Simulation summary

4H-SiC (#186), Cl_C-B_Si, 4H polytype, charge -1, spin 1/2, on the hexagonal site of C and the quasi-cubic site of Si, about C1 symmetry, nucleus: C with 4 Si at 1.88 to 1.89 Å, 4.42 Å from the atom with the most spin by hybrid DFT (HSE06) -> smallest-magnitude principal component of the carbon-13 HFC tensor 21.6 MHz, A(¹³C) principal value (second largest in magnitude) 21.7 MHz, ¹³C hyperfine principal value Azz (largest in magnitude) 26.1 MHz, core contribution to A_iso(¹³C) -1.03 MHz
C (Fd-3m), Fe on C's site, charge -1, spin 1/2, about C3v symmetry, nucleus: C with 4 C at 1.52 to 1.55 Å, 3.84 Å from the atom with the most spin, mean of 3 alike by hybrid DFT (HSE06) -> smallest-magnitude principal component of the carbon-13 HFC tensor 20.3 MHz, A(¹³C) principal value (second largest in magnitude) 20.4 MHz, ¹³C hyperfine principal value Azz (largest in magnitude) 25.6 MHz, core contribution to A_iso(¹³C) -1.39 MHz